First-principles data

Within r2SCAN on r2SCAN+rVV10 geometries, a surface Ti atom (bonded to 5 N, and to O of the adsorbate; 0.1 Å below the adsorbate-free surface's top heavy atom; one of 2 alike) beside intact adsorbed acetylacetone (enol) on bare (100) face of TiN (coverage 0.86 per nm²) is found to have a ground-state QTAIM charge of Ti of 1.92 e, a final-state Bader charge of Ti, including the core-hole charge of 1.54 e and a range of initial-state Ti 2p3/2 core-level shifts among like atoms (max − min) of 0.23 eV.

A surface Ti atom (bonded to 8 Si, and to O of the adsorbate; level with the adsorbate-free surface's top heavy atom; one of 2 alike) beside intact adsorbed acetylacetone (enol) on bare, unpassivated (001) surface of the C54 polymorph of TiSi₂ (coverage 0.64 per nm²) was studied in r2SCAN on r2SCAN+rVV10 geometries (remark: the thin slab distorts; the surface is metastable, as it has a lower form), where its ground-state QTAIM charge of Ti equals 1.33 e, its final-state Bader charge of Ti, including the core-hole charge equals 0.94 e and its range of initial-state Ti 2p3/2 core-level shifts among like atoms (max − min) equals 0.09 eV.